At the HSE06 hybrid DFT level, Al2C2Ti3W(11-20) (#156) (4.5 Å film) shows a calculated energy band gap of 0.00 eV.